Calculated properties

Crystal, Case, Functional, Remark, Result
α-cristobalite SiO2(101) with 4.9 single silanols per nm², "reaction Zn-O-H* + Ti(OMe)4 → Zn-O-Ti(OMe)3* + MeOH (next cycle's ligand exchange; following O-H* + ZnMe2 → O-ZnMe* + CH4 and then O-ZnMe* + H2O → O-Zn(OH)* + CH4; the grafted Zn is bonded to one O and one OH of the surface), 1.63 nm² cell", HSE06-D3(BJ)//r2SCAN+rVV10, r2SCAN+rVV10 missed its lab check on barriers, "energy barrier relative to the adsorbed reactants 0.80 eV; energy of the activated complex with the isolated reactants taken as zero -0.90 eV; reverse activation barrier Ea,r with respect to the adsorbed products 0.51 eV; overall kinetic barrier (largest E_later − E_earlier over all pairs of states, counting desorption) 1.06 eV"
amorphous phase of Al₂SiO₅, "reaction Al-O + HCl → Al-Cl + H-O of one molecule with one Al-O bond, attack at the Al of one AlO4 unit, on a typical 1.81 Å bond whose leaving O is linked to 1 Si and 2 Al at 112° and 122° to it", r2SCAN+rVV10, "barely checked against measurements; a learned potential made the glass; other bonds change too; probably about 0.2 eV too low, to judge by coupled cluster on molecules; the search is unsure in glasses with a metal; includes the molecule's move from another atom, where it may react more easily", ETS − E(lowest state of the molecule beside the bond) 2.11 eV
bare GaAs(110), "reaction ZnEt2 → ZnEt* + Et* (dissociative adsorption), 1.35 nm² cell", r2SCAN+rVV10, this method missed its lab check on barriers; no saddle was found; the barrier from the intact adsorbed state is unknown, "E_act, measured from the start of the reaction coordinate 0.00 eV"
"hydroxylated (1̄11) surface of monoclinic HfO₂, bearing 2.3 terminal and 2.3 bridging OH groups per square nanometre", "reaction O-H* + Mn(iPr-amd)2 → O-Mn(iPr-amd)* + HiPr-amd (first ligand exchange; iPr-amd = N,N'-diisopropylacetamidinato), A = 1.31 nm² per surface cell", RPBE//r2SCAN+rVV10, r2SCAN+rVV10 missed its lab check on barriers; a barrierless path may exist; crowded by its periodic images, "activation barrier relative to the adsorbed state -0.08 eV; ΔE‡ measured from the infinitely separated reactants 1.61 eV; Eb,rev referenced to the adsorbed products 0.22 eV"
amorphous-phase HfOF₂, "ligand transfer F* + SiCl2(CH3)2 → Cl* + SiFCl(CH3)2, which hands Cl to a top Hf atom (originally bonded to 6 F), surface area of 1.39 nm² per cell", HSE06-D3(BJ)//r2SCAN+rVV10, r2SCAN+rVV10 missed its lab check on barriers; one site of one small amorphous model; the barrier may be largely the molecule's release from another site, "activation barrier relative to the adsorbed state 1.06 eV; relative energy of the transition state, with the separated reactants as zero 0.15 eV; reverse barrier height referenced to the adsorbed products 0.90 eV"
Si(100)-2×1 with each dimer capped by one NH₂ and one H and all NH₂ aligned along one side of the row, "etch step (*Si)2(*SiH)Si(NH2) + HF(g) → (*Si)(*SiH)SiF(NH2) + *SiH (HF breaking the Si-Si back bond), simulation cell of 1.18 nm²", HSE06-D3(BJ)//r2SCAN+rVV10, r2SCAN+rVV10 missed its lab check on barriers, "activation barrier relative to the adsorbed reactants 1.96 eV; transition-state energy minus the sum of the isolated reactant energies 1.21 eV; Ea,rev 1.75 eV"
"Cl/NH-terminated β-Si₃N₄(0001) (6.0 Cl/nm², 6.0 NH/nm²)", "etch step (*N)2(*NH)SiCl + HF(g) → (*N)(*NH)SiClF + *NH (HF breaking the Si-N back bond (to *N)), simulation cell of 1.50 nm²", HSE06-D3(BJ)//r2SCAN+rVV10 with a CCSD(T) cluster correction, r2SCAN+rVV10 missed its lab check on barriers; a higher saddle may lie on the way, "activation barrier relative to the adsorbed reactants 1.95 eV; transition-state energy minus the sum of the isolated reactant energies 1.81 eV; Ea,rev 1.60 eV"
clean AlSb (110) facet, "reaction AsH3(g) → AsH2* + H* (dissociative adsorption; AsH2 goes to the Al atom and H to the Sb atom) at two bonded surface atoms (bare Al and bare Sb), A = 1.61 nm² per surface cell", ωB97M-V//r2SCAN+rVV10, r2SCAN+rVV10 missed its lab check on barriers; a higher saddle may lie on the way, "activation barrier relative to the adsorbed state 1.33 eV; ΔE‡ measured from the infinitely separated reactants 0.52 eV; Ea,rev 0.89 eV"
Ge(001)-(2×1):H, "reaction GeH3SiH3(g) + H* → GeH3* + SiH4(g) (exchange with a surface group; the molecule's Ge atom gives one of its own H atoms to the leaving group, and takes the surface's) at a surface Ge atom, A = 2.56 nm² per surface cell", r2SCAN+rVV10, not checked against measurements; the saddle covers only part of the step, "activation barrier relative to the adsorbed state 1.53 eV; ΔE‡ measured from the infinitely separated reactants 1.16 eV; Eb,rev referenced to the adsorbed products 1.77 eV; overall kinetic barrier for reaction and desorption (largest cumulative climb between any state and a later one) 1.53 eV"
2×1-reconstructed clean Ge(001), "reaction AsH2C(CH3)3(g) → AsHC(CH3)3* + H* (dissociative adsorption; AsHC(CH3)3 goes to the Ge atom and H to the Sn atom) at the two atoms of one dimer (bare Ge and bare Sn), A = 2.56 nm² per surface cell", HSE06-D3(BJ)//r2SCAN+rVV10, r2SCAN+rVV10 missed its lab check on barriers, "activation barrier relative to the adsorbed state 1.07 eV; ΔE‡ measured from the infinitely separated reactants -0.50 eV; Ea,rev 1.12 eV"
"Si0.5Ge0.5(100)-(2×1), with one H on each dimer atom", "etch step (*Ge)(*Si)(*SiH)Ge(OH) + H2O(g) + H2O(g) → (*Si)(*SiH)Ge(OH)2 + *GeH + H2O(g) (H2O breaking the Ge-Ge back bond, with a second H2O as the proton's relay), at the Ge that starts bonded to O at 1.81, Si at 2.40, Si at 2.47 and Ge at 2.45 Å, whose 2.45 Å bond breaks, 1.22 nm² cell", r2SCAN+rVV10, this method missed its lab check on barriers; one random arrangement of the alloy, activation barrier relative to the adsorbed reactants 2.04 eV; transition-state energy minus the sum of the isolated reactant energies 1.01 eV; reverse activation barrier with respect to the adsorbed final state 1.00 eV
bare anatase TiO2(101), "ligand transfer O* + MoF6 → O-MoF5* + F*, which hands F to a top Ti atom (originally bonded to 5 O), 1.55 nm² cell", rev-vdW-DF2//r2SCAN+rVV10, not checked against measurements; a barrierless path may exist; a lower path may exist, "activation barrier relative to the adsorbed state 0.32 eV; relative energy of the transition state, with the separated reactants as zero -0.07 eV; reverse reaction barrier 1.62 eV; overall activation barrier (maximum energy increase from any state to a subsequent one) 0.32 eV"
amorphous Al2O3 with 7.2 F per nm², "ligand transfer F* + Si(CH3)3(NMe2) → NMe2* + SiF(CH3)3, which hands NMe2 to a top Al atom (originally bonded to 2 O and 2 F), 1.11 nm² cell", r2SCAN+rVV10, "this method missed its lab check on barriers; a higher saddle may lie on the way; one patch of a glass that a learned potential made; the surface is metastable, as it has a lower form", "activation barrier relative to the adsorbed state 1.07 eV; relative energy of the transition state, with the separated reactants as zero -0.22 eV; reverse barrier height referenced to the adsorbed products 0.28 eV; overall barrier height with desorption, max(Ej − Ei) for state j after state i 1.18 eV"
β-ZrF4(100) with one added ZrF4 unit, "ligand transfer F* + Zn(C2H5)2 → C2H5* + ZnF(C2H5), which hands C2H5 to the added Zr atom (originally bonded to 6 F), 1.54 nm² cell", RPBE//r2SCAN+rVV10, r2SCAN+rVV10 missed its lab check on barriers; a lower path may exist, "activation barrier relative to the adsorbed state 0.53 eV; relative energy of the transition state, with the separated reactants as zero 0.87 eV; reverse barrier height referenced to the adsorbed products 0.18 eV"
amorphous phase of InGaZnO₄, "reaction Ga-O + NH3 → Ga-NH2 + H-O of one molecule with one Ga-O bond, single site picked for low TS energy, d(Ga–O) = 1.91 Å, attacked Ga coordination 5 O, leaving O coordination 2 Ga + 1 In, angles to the bond at that O = 104°, 105°", r2SCAN on r2SCAN+rVV10 geometries, "barely checked against measurements; a learned potential made the glass; other bonds change too; probably about 0.2 eV too low, to judge by coupled cluster on molecules; the search is unsure in glasses with a metal; includes the molecule's move from another atom, where it may react more easily", ETS − E(lowest state of the molecule beside the bond) 1.04 eV
"Ni (111) surface, no adsorbates", "etch step HCl(g) → Cl (on 3 Ni) + H (on 3 Ni) (HCl breaking its H-Cl bond), surface area of 0.83 nm² per cell", r2SCAN+rVV10, not checked against measurements; no saddle was found, transition-state energy relative to the initial state of the path 0.00 eV
fivefold-coordinated site on GaF₃(011̄2), "ligand transfer F* + SOCl2 → Cl* + SOFCl, which hands Cl to a top Ga atom (originally bonded to 5 F), surface area of 2.01 nm² per cell", ωB97M-V//r2SCAN+rVV10, r2SCAN+rVV10 missed its lab check on barriers; the barrier may be largely the molecule's release from another site, "activation barrier relative to the adsorbed state 1.00 eV; relative energy of the transition state, with the separated reactants as zero -0.49 eV; reverse barrier height referenced to the adsorbed products 0.42 eV"
adsorbate-free InP(110), "etch step (*Cl)(*PCl)InCl2 → the surface without it + InCl3(g) (InCl3 leaving; once the site has reacted with 3 Cl2), surface area of 1.47 nm² per cell", r2SCAN+rVV10, not checked against measurements; a lower path may exist; it's only for a move to another site; the saddle may be that of another motion, "forward activation energy 0.57 eV; reverse barrier height referenced to the adsorbed products 0.57 eV; overall barrier height with desorption, max(Ej − Ei) for state j after state i 1.67 eV"
"NH₂/OH/NH-terminated a-Si₂N₂O (1.7, 3.4 and 3.4 groups/nm², respectively)", "etch step (*N)(*O)2Si(OH) + H2O(g) + H2O(g) → (*O)2Si(OH)2 + *NH + H2O(g) (H2O breaking the Si-N back bond, with a second H2O as the proton's relay), Si site, reactant r(Si-O) = 1.62, 1.63, 1.63 Å and r(Si-N) = 1.71 Å, rupture of the 1.71 Å bond, A_cell = 1.18 nm²", HSE06-D3(BJ)//r2SCAN+rVV10, "r2SCAN+rVV10 missed its lab check on barriers; a higher saddle may lie on the way; a lower path may exist; its edge-sharing tetrahedra may be unusually reactive; one patch of a glass that a learned potential made; one site of one small amorphous model; the surface is metastable, as it has a lower form", activation barrier relative to the adsorbed reactants 1.99 eV; transition-state energy minus the sum of the isolated reactant energies 0.51 eV; reverse activation barrier with respect to the adsorbed final state 1.35 eV
clean (110) AlAs, "reaction PH2C(CH3)3(g) → PHC(CH3)3* + H* (dissociative adsorption; PHC(CH3)3 goes to the Al atom and H to the As atom) at two bonded surface atoms (bare Al and bare As), in-plane supercell area of 1.36 nm²", r2SCAN+rVV10, this method missed its lab check on barriers, "energy barrier relative to the adsorbed reactants 1.48 eV; energy of the activated complex with the isolated reactants taken as zero 0.06 eV; Ea,rev 0.60 eV"
(011̄2) surface of InF₃, "ligand transfer F* + GaCl3 → Cl* + GaFCl2, which hands Cl to a top In atom (originally bonded to 6 F), surface area of 1.17 nm² per cell", r2SCAN+rVV10, this method missed its lab check on barriers; a higher saddle may lie on the way, "activation barrier relative to the adsorbed state 0.74 eV; relative energy of the transition state, with the separated reactants as zero -1.07 eV; reverse barrier height referenced to the adsorbed products 0.12 eV"
otherwise hydrogen-covered 4H-SiC(0001), "reaction H(g) + SiH2Cl* → SiH2* + HCl(g) (abstraction by a radical) at a surface Si atom, H on an adjacent Si, 0.98 nm² surface cell", ωB97M-V//r2SCAN+rVV10, r2SCAN+rVV10 missed its lab check on barriers, "activation barrier relative to the adsorbed state 0.63 eV; ΔE‡ measured from the infinitely separated reactants 0.66 eV; Eb,rev referenced to the adsorbed products 0.86 eV; overall kinetic barrier for reaction and desorption (largest cumulative climb between any state and a later one) 0.66 eV"
adsorbate-free GaN(101̄0), "etch step (*N)2(*NH)GaF → the surface without it + GaF(g) (GaF leaving; once the site has reacted with 1 HF), simulation cell of 0.99 nm²", rev-vdW-DF2//r2SCAN+rVV10, not checked against measurements; a spin crossing wasn't calculated; it's only for a move to another site; the saddle may be that of another motion, "activation energy barrier 3.36 eV; reverse activation barrier with respect to the adsorbed final state 0.10 eV; overall barrier height (greatest energy of any state above any preceding one, desorption steps included) 5.76 eV"
(100) surface of HfF₄, "ligand transfer F* + Al(C2H5)3 → C2H5* + AlF(C2H5)2, which hands C2H5 to a top Hf atom (originally bonded to 6 F), surface area of 1.52 nm² per cell", HSE06-D3(BJ)//r2SCAN+rVV10, r2SCAN+rVV10 missed its lab check on barriers; a higher saddle may lie on the way, "activation barrier relative to the adsorbed state 0.24 eV; relative energy of the transition state, with the separated reactants as zero -1.40 eV; Ea,rev (from an intermediate) 0.49 eV; overall barrier height with desorption, max(Ej − Ei) for state j after state i 1.97 eV"